Simulation summary

With DFT (r2SCAN), we obtain for Tb2ScNi6Al9 (P6/mmm) a G-modulus of 77 GPa and an E-modulus of 193 GPa.

With DFT (r2SCAN), we obtain for GdAlNb2O6 (Ima2) a G-modulus of 78 GPa and an E-modulus of 202 GPa.